First-principles data

crystal; symmetry; system; measured; functional; remark; result
Mo-Ru compound MoRu3; P63/mmc, #194; -; -; r2SCAN, for the best-conducting or the mean polarisation; above a zero of ε1 at 1.58 eV that is too damped to count; lowest plasmon energy ħω_p (highest-conductivity or averaged polarization) 10.97 eV
FeB-type manganese monoboride (210) surface; -; -; -; DFT (r2SCAN); -; work function φ 4.89 eV
Co (cobalt); Fm-3m, #225; -; band gap 0 eV (A1, metallic, no gap); DFT (r2SCAN); -; computed E_g 0.00 eV
ScHBr2; P63/mmc, #194; -; -; HSE06+D3; -; formation energy from the elements -1.53 eV per atom
zinc aluminum oxide Zn2Al2O5; R3m, #160; -; -; DFT (r2SCAN); -; net magnetic moment μ 0.00 μ_B/atom
scandium iron boride ScFe2B2; Cmmm, #65; -; -; DFT (r2SCAN); -; "elastic shear modulus 118 GPa; E 285 GPa"
rubidium gallium arsenide Rb3Ga2As2; R-3m, #166; -; -; DFT (r2SCAN); -; "principal plasma energy ratio ħω_p,mid/ħω_p,max 1; flat-surface solar absorptance 70 %; plasmonic figure of merit −ε′/ε″ at 1550 nm 1.43; R(1550 nm) 73 %; reflectivity difference ΔR between polarisations at λ = 1550 nm 0 points"
ScGeTe4; P-1, #2; -; -; r2SCAN+rVV10, harmonic; relaxed again to a volume 8% larger than its try's; "softest optical mode frequency at the Γ point (r2SCAN, negative for an unstable mode) 23 1/cm; r2SCAN maximum zone-center phonon frequency without the nonanalytic correction 260 1/cm; lowest wavenumber of the cell-doubling phonons calculated with r2SCAN (negative if imaginary) -12 1/cm; largest imaginary phonon frequency (r2SCAN, given as negative, 0 if none) -12 1/cm; max. phonon freq. (r2SCAN) 262 1/cm"
lanthanum tin telluride La5SnTe4; I4/m, #87; -; -; r2SCAN+rVV10; -; "ρ 6.41 g/cm3; energy above the convex hull of competing phases -1 meV per atom; cohesion energy 5.15 eV per atom; Fermi-level density of states 0.54 per eV per atom"
Ti5ON4; Immm, #71; -; -; r2SCAN, from the optical spectrum; -; free-carrier plasma frequency ω_p 7.23 eV
zinc beryllium telluride ZnBeTe2; I-42d, #122; temperature: 300; -; Boltzmann equation in r2SCAN+rVV10; -; "Tr(κ_L)/3 at 300 K from DFT (r2SCAN) and the Boltzmann transport equation 16.73 W/(m·K); smallest principal value of the lattice thermal conductivity tensor at 300 K from the Boltzmann transport equation with r²SCAN 15.85 W/(m·K); κ_ph anisotropy ratio (max/min, 300 K, r2SCAN-BTE) 1.08; mean relative spectral width of the phonon modes at 300 K from Boltzmann transport theory at the r²SCAN level 0.51 %; r2SCAN BTE coherent share of κ_lat at 300 K 0.86 %"
yttrium hafnium nitride YHf2N3; P-3m1, #164; -; -; the bands' velocities (r2SCAN, with PBEsol's spin-orbit correction); -; r2SCAN plasma energy including any spin-orbit correction 6.80 eV
Zr7O11N2; P1; -; -; hybrid DFT (HSE06); -; "computed minimum vertical gap between the valence and conduction bands 4.64 eV; ρ 6.02 g/cm3; energy above the convex hull of competing phases 45 meV per atom"
GaCrSe3; Pnma; -; -; r2SCAN with the gap of HSE06, with independent particles; -; "248 nm k value of the film 1.55; thin-film refractive index (n) at λ = 248 nm 2.40"
cerium vanadium oxide CeV2O5; Cmcm, #63; -; -; DFT (r2SCAN); -; "largest atomic magnetic moment 1.18 μ_B; saturation magnetic polarisation J_s 0.00 T; magnetic energy difference ΔE = E_other − E_FM (lowest-energy other order) -13 meV per magnetic atom"
ZnInGeAs3; Cm, #8; -; -; r2SCAN, with independent particles; -; "365 nm k value of the film 1.76; thin-film refractive index (n) at λ = 365 nm 3.86"
InCr(BO3)2; R-3, #148; -; -; hybrid DFT (HSE06); -; computed E_g 5.03 eV
W-Ni compound WNi2; Immm, #71; (013) slab, no spin; -; DFT (r2SCAN); -; specific surface energy 2.96 J/m²
D023 hafnium trialuminide (114) surface; -; -; -; DFT (r2SCAN); -; specific surface energy 1.49 J/m²
Sm2SiO4Se; Pbcm, #57; -; -; hybrid DFT (HSE06); 4f levels left out; computed E_g 3.66 eV
cesium lanthanum selenide CsLaSe2; R-3m, #166; (10-11) slab; -; DFT (r2SCAN); -; specific surface energy 0.44 J/m²
terbium rhodium silicide Tb2Rh6Si; Fm-3m, #225; (111) slab; -; DFT (r2SCAN); -; work function φ 4.30 eV
La6Ga11NbO28; C2; -; -; r2SCAN, of the electrons alone, at long wavelengths; -; "refractive index (RI) 1.980; linear birefringence 0.026"
CuAs; P63/mmc; -; -; anisotropic Eliashberg theory in r2SCAN; -; superconducting transition temperature from anisotropic Eliashberg theory in r2SCAN, including any correction for spin-orbit coupling 5.2 K
ordered Mg0.75Zn0.25Se; Pmn21, #31; temperature: 300; -; DFT (r2SCAN); -; lattice thermal conductivity κ_L in the c direction at 300 K from the phonon BTE with the r2SCAN functional 12.51 W/(m·K)
Fe-Ga compound Fe13Ga3; Amm2, #38; -; -; DFT (r2SCAN); -; "ρ_0λ 14.2 10⁻¹⁶ Ω m²; (ρλ)_min (best transport axis) 13.3 10⁻¹⁶ Ω m²; (ρλ)_max (worst axis) 15.7 10⁻¹⁶ Ω m²; majority-minus-minority spin polarisation of the current 85 %"
bismuth nickel oxide Bi2NiO6; P42/mnm, #136; -; -; DFT (r2SCAN); -; formation energy from the elements -0.97 eV per atom
yttrium aluminum sulfide Y5AlS4; I4/m, #87; (310) slab; -; DFT (r2SCAN); -; work function φ 2.97 eV
paraelectric antimony sulfoiodide; -; -; -; the Bethe-Salpeter equation for an X-ray absorption spectrum (on r2SCAN's bands); -; S K-edge XANES first-peak cross section (BSE) 0.44 Mb
InPO4; Pnma; -; -; hybrid DFT (HSE06); without LO-TO splitting; top zone-centre optical mode 1167 1/cm
Ca2CdSb2; Pnma; -; -; AMSET without the carriers' screening of phonons (r2SCAN's bands fitted to HSE06's, with spin-orbit coupling); -; "polar optical phonon (POP) fraction of intrinsic hole scattering at 900 K 98 %; ratio of the maximum p-type power factor along the best axis to the worst-axis power factor at the same carrier concentration (AMSET, 900 K) 2.7; p-type PF_max (AMSET, best axis, 900 K) 8.5 μW/(cm K²); AMSET electrical conductivity at 900 K for a hole concentration of 10¹⁹ cm⁻³ 38 S/cm; hole drift mobility μ computed using AMSET at a carrier density of 10¹⁹ cm⁻³ and 900 K 22 cm²/Vs"
Sr-Rh compound Sr4Rh; Cmce, #64; -; -; DFT (r2SCAN); -; "width of the spectral range with hyperbolic behavior 0.00 eV; chroma 5; L* 77; a* 1; b* 5; minimum ħω_p over polarizations 2.50 eV"